DFT results

Q: What does rVV10 give for C20H18 in C2?
A: The lowest optical phonon at the zone centre (negative if imaginary) is 41.29 cm⁻¹.

Task: estimate the PET-OMat-S (machine-learned potential) result for AgSnGe2Te4 in P2/m.
Answer: lowest optical phonon at the zone centre (negative if imaginary) -43.82 cm⁻¹

Q: What does GGA-PBEsol give for Ta₅V₃N₆ in C2/m?
A: The lowest optical phonon at the zone centre (negative if imaginary) is 79.81 cm⁻¹.

Q: What does r²SCAN give for CaAlGe in P-6m2 (on the lattice of BaAlGe)?
A: The lowest optical phonon at the zone centre (negative if imaginary) is -77.49 cm⁻¹.

Task: estimate the PET-OMAD-S (machine-learned potential) result for Cd₆Se₅Te in P-3m1.
Answer: lowest optical phonon at the zone centre (negative if imaginary) 33.54 cm⁻¹

Q: What does Stillinger-Weber (force field) give for CdHg3Zn4Se8 in P3m1?
A: The lowest optical phonon at the zone centre (negative if imaginary) is 19.40 cm⁻¹.

Q: What does GGA-PBEsol give for V3NbFe2 in P4/mmm?
A: The lowest optical phonon at the zone centre (negative if imaginary) is 104.0 cm⁻¹.

Task: estimate the HSE result for CaRh3Sn2 in P6/mmm.
Answer: lowest optical phonon at the zone centre (negative if imaginary) -68.35 cm⁻¹

Q: What does PET-MAD-S 1.6 (machine-learned potential) give for Li₄IrAuIn₂ in P-6m2?
A: The lowest optical phonon at the zone centre (negative if imaginary) is 29.29 cm⁻¹.

Task: estimate the MACE-MPA-0 (machine-learned potential) result for Ba₃Ce₄O₉ in R3.
Answer: lowest optical phonon at the zone centre (negative if imaginary) 44.34 cm⁻¹

Task: estimate the PET-OMat-S (machine-learned potential) result for AgCu₄NiIn₂ in Pm.
Answer: lowest optical phonon at the zone centre (negative if imaginary) 54.33 cm⁻¹

Q: What does MACE-MPA-0 (machine-learned potential) give for RuNi3GeSi3 in R3?
A: The lowest optical phonon at the zone centre (negative if imaginary) is 111.7 cm⁻¹.

Task: estimate the r²SCAN result for CdZn₃Se₂Te₂ in Pmm2.
Answer: lowest optical phonon at the zone centre (negative if imaginary) 39.85 cm⁻¹

Task: estimate the PET-OMat-S (machine-learned potential) result for Fe₃Au₅CoNi in Pm.
Answer: lowest optical phonon at the zone centre (negative if imaginary) 63.91 cm⁻¹

Q: What does MACE-MPA-0 (machine-learned potential) give for ZrRuCoAl in F-43m?
A: The lowest optical phonon at the zone centre (negative if imaginary) is 204.7 cm⁻¹.

Task: estimate the EAM (force field) result for Pt₅Ni₄Au in P4/mmm.
Answer: lowest optical phonon at the zone centre (negative if imaginary) 34.23 cm⁻¹

Task: estimate the SevenNet-l3i5 (machine-learned potential) result for PtLi₇ in Fm-3m.
Answer: lowest optical phonon at the zone centre (negative if imaginary) -96.09 cm⁻¹

Task: estimate the PET-MAD-S 1.6 (machine-learned potential) result for Rb₂Cu₂STe in Amm2.
Answer: lowest optical phonon at the zone centre (negative if imaginary) 20.90 cm⁻¹

Q: What does rVV10 give for C₂N₂Se in Cmce (at 8 GPa)?
A: The lowest optical phonon at the zone centre (negative if imaginary) is -25.92 cm⁻¹.

Task: estimate the Stillinger-Weber (force field) result for HgZn₃S₂Se₂ in Pmm2.
Answer: lowest optical phonon at the zone centre (negative if imaginary) 50.79 cm⁻¹

Task: estimate the PET-MAD-S 1.6 (machine-learned potential) result for YAlC in Cmcm.
Answer: lowest optical phonon at the zone centre (negative if imaginary) 158.2 cm⁻¹

Task: estimate the PET-MAD-S 1.6+D3(BJ) (machine-learned potential) result for C30H32N2O2 in P-1 (at 1 GPa).
Answer: lowest optical phonon at the zone centre (negative if imaginary) 47.80 cm⁻¹

Task: estimate the PET-OMAD-S (machine-learned potential) result for AuGa₂ in Fm-3m.
Answer: lowest optical phonon at the zone centre (negative if imaginary) 140.5 cm⁻¹

Q: What does PET-OMat-S (machine-learned potential) give for PbSnMg₂Se₄ in R3m?
A: The lowest optical phonon at the zone centre (negative if imaginary) is 45.83 cm⁻¹.